DFT results

| Crystal | Space group | System | Method | Remark | Result |
|---|---|---|---|---|---|
| Co_5 on TiN(111) capped by a full O layer in the would-be N positions, one third of it H-covered | - | most stable structure located, not reacted with the substrate | r2SCAN+rVV10 | this method missed its lab check; a larger cell may hold a lower, longer shape; rests on an intact structure that is metastable against reacting with the surface; an idealized termination | binding energy per atom against isolated adatoms (positive if bound) 0.99 eV; energy to detach one atom as an isolated adatom 1.51 eV; binding energy per atom against free atoms (positive if bound) 2.77 eV; energy to split into adsorbed clusters of 3 and 2 atoms 2.16 eV |
| Ge interstitial in a-Ta4N5 | - | relaxed from the largest voids, site-averaged | PBEsol on r2SCAN geometries | the same calculation in r2SCAN missed its lab check; a learned potential made the glass; other atoms move most in some hops; some hops end in hardly any well; single hops understate the barrier to diffusion | barrier of the easiest single hop 2.01 eV |
| W monomer at a close-packed step on Pt(100) | - | - | transition-state theory on RPBE with r2SCAN+rVV10's prefactor | the same calculation in r2SCAN+rVV10 missed its lab check on barriers; the adatom is metastable, as it's lower once it enters or rearranges the surface; the prefactor is assumed, and may be tenfold off; only a scale, as the barrier is under 3 kT | rate per path of descending the step by exchange (100 °C) 2.1e+11 s⁻¹; rate per path of descending the step by exchange (250 °C) 4.6e+11 s⁻¹; rate per path of descending the step by exchange (400 °C) 7.2e+11 s⁻¹ |
| tetragonal GaAlSb2 (gallium aluminum antimonide) | P-4m2 | Mn at the Al position, ordered alloy, elemental reference states for all atomic chemical potentials | rev-vdW-DF2 with HSE06 band edges | not checked against measurements | formation energy with Fermi level in mid gap 1.30 eV; most stable charge with Fermi level in mid gap -1 e |
| amorphous GaZnO_x (Ga/Zn = 5/1) | - | Ga atom (bonded to 5 O; 2.89 Å from the defect) at an O vacancy with one H 2.9 Å away (charge -1; as H on metal; the missing O was bonded to 3 Ga; the metals nearest to the vacant site are Ga at 1.6 Å, Ga at 1.6 Å, Ga at 2.1 Å, Ga at 3.4 Å and Ga at 3.4 Å) | HSE06 on r2SCAN geometries | such values missed their lab check; a learned potential made the glass; metals trap two of the electrons | quadrupole coupling C_Q of ⁷¹Ga -19.0 MHz |
| *Si2H6 + *Br → *SiH3SiH2 + *HBr over Si-terminated HfSi(210) (cell axes b < c < a) | - | - | RPBE//rev-vdW-DF2 | not checked against measurements; an adsorbate has partly split | reaction energy (each species adsorbed separately) 1.24 eV |
| gaseous Pd(OH)(dmap) | - | name: (1-dimethylamino-2-propoxo)(hydroxo)palladium | r2SCAN-D4//ωB97X-D3(BJ) | not checked against measurements; the ion is at best metastable | adiabatic ionization energy 6.99 eV |
| C_Si defect near the polar-face SiO2/4H-SiC interface | - | depth 1.3 Å in a-SiO2 from interface 2 with the C face (000-1) of 4H-SiC, site with 4 O neighbours | hybrid DFT (HSE06) | one site in one model; includes a wider rearrangement of the stack; involves a charge that breaks a bond of the interface's own; this method missed its lab check | effective correlation energy U (charge -1) -0.23 eV |
| the gas-phase protolysis Ni(CH2CHCH2)2 + HBr → Ni(CH2CHCH2)Br + CH3CHCH2 | - | - | ωB97M-V//ωB97X-D3(BJ) | this method missed its lab check on transition metals' reaction enthalpies | reaction enthalpy at 298 K -39.6 kJ/mol; Gibbs energy of reaction at 100 °C and 1 bar -61.6 kJ/mol; Gibbs energy of reaction at 200 °C and 1 bar -66.8 kJ/mol; Gibbs energy of reaction at 300 °C and 1 bar -71.8 kJ/mol; Gibbs energy of reaction at 400 °C and 1 bar -76.5 kJ/mol |
| zinc-blende SiGe | - | B at the Ge position adjacent to the O interstitial, ordered alloy, charge state -1, Cs symmetry | PBEsol at r2SCAN's lattice | - | bond length B-O (at the defect, 64-site cell, one k-point) 1.404 Å |
| baddeleyite (ZrO2) | - | C at the O position adjacent to Sr at the Zr position, charge -2, at a 4-fold site of O, C1 symmetry, local vibrational mode: the only one, an asymmetric Zr-C-Zr stretch | HSE06 at r2SCAN's lattice | its lab check passed, but had no case like this; the structure may be metastable in r2SCAN | harmonic wavenumber 881 cm-1 |
| tetragonal HfO2 (hafnium oxide) | P4_2/nmc | Ag at the Hf position | DFT (r2SCAN) | - | distance from the Ag atom to its nearest neighbour, O (charge +1) 1.94 Å; displacement of the Ag atom from the lattice site (charge +1) 0.25 Å; distance from the Ag atom to its nearest neighbour, O (charge -1) 2.01 Å; displacement of the Ag atom from the lattice site (charge -1) 0.34 Å; distance from the Ag atom to its nearest neighbour, O (charge -2) 2.13 Å; displacement of the Ag atom from the lattice site (charge -2) 0.18 Å |
| pyridine adsorbed on bare tetragonal SrTiO3(001), TiO2-ended | - | intact molecule, surface coverage 0.83 nm^-2 | ωB97M-V//r2SCAN+rVV10 | the real surface's reconstruction is left out | adsorption energy (negative if bound) -1.45 eV |
| hydroxyl-terminated MgO(111) with 13.1 bridging OH groups per square nanometer | - | C atom (in C5H5MgO3; bonded to H and 2 C; C-C 1.36 to 1.50 Å) of the adsorbed product of the step O-Mg(C5H5)* + O3 → O-Mg(C5H5O3)* (earlier: MgCp2 binds at O-H and loses Cp as CpH), adsorbate coverage of 1.09 per nm² | PBEsol ΔSCF on r2SCAN+rVV10 geometries | not checked against measurements; the product may have lower forms | core-level C 1s binding-energy shift (relative to C bonded to H, 2 C and Mg in gaseous MgCp2) -3.06 eV |
| Ga on one N site 2.4 Å below the N-terminated ε-TaN(10-11) surface | - | - | BEEF-vdW on rescaled rev-vdW-DF2 geometries | the same calculation in rev-vdW-DF2 missed its lab check on pure metals | substitution energy (Ga taken from gaseous GaH3 minus 3/2 H2, N returned to gaseous NH3 minus 3/2 H2) 4.80 eV; segregation energy (from the like site 4.8 Å deep, negative if this site is favored) -0.82 eV |
| reaction Al(CH3)3* → Al(CH3)2* + CH3* on Al-terminated θ-CuAl2(001) precovered with 1.1 iPr-amd per nm² | - | 1.83 nm² cell, iPr-amd: N,N'-diisopropylacetamidinate | rev-vdW-DF2 | - | Al-C distance in the transition state (breaking bond) 2.68 Å; magnitude of the transition state's imaginary frequency (rigid slab) 86 cm-1; net Bader charge on the adsorbate in the transition state -0.40 e; zero-point correction to the forward barrier 0.00 eV |